DFT results

At the r²SCAN+SOC level, the neutral Nᵢ defect in WMo₃N₂ (P-4m2) (24-atom cell, from the pure elements) (remark: doubtful: it includes the strain energy of another functional's geometry) shows a formation energy of -0.45 eV. At the HSE level, a neutral Au-on-Si antisite in NpAu2Si2 (I4/mmm) (25-atom cell, from the pure elements) (remark: doubtful: it includes the strain energy of another functional's geometry) shows a formation energy of 0.67 eV. At the HSE level, the neutral V_Ni defect in ScRh₂NiB (P4/mmm) (30-atom cell, from the pure elements) (remark: doubtful: it includes the strain energy of another functional's geometry) shows a formation energy of 1.28 eV. At the vdW-DF-C09 level, the neutral Liᵢ defect in InGa₅P₆ (Pm) (24-atom cell, from the pure elements) (remark: doubtful: it includes the strain energy of another functional's geometry) shows a formation energy of 0.66 eV. According to MACE-MPA-0 (machine-learned potential), a neutral Ca vacancy in CaMgF4 (C2/c) (24-atom cell, from the pure elements) has a formation energy of 13.00 eV. According to GGA-PBEsol, the neutral v_N defect (next to 4 Hf and 2 V) in Hf₃VCN₃ (Amm2) (32-atom cell, from the pure elements) has a formation energy of 2.23 eV. According to r²SCAN, the neutral V_Se defect (next to 3 Ga) in a sheet of InGa₃Se₃S (48-atom cell, from the pure elements) has a formation energy of 3.18 eV. According to LDA, a neutral Cu vacancy in CuH3NCl (I213) (48-atom cell, from the pure elements) (remark: doubtful: it includes the strain energy of another functional's geometry) has a formation energy of 1.60 eV.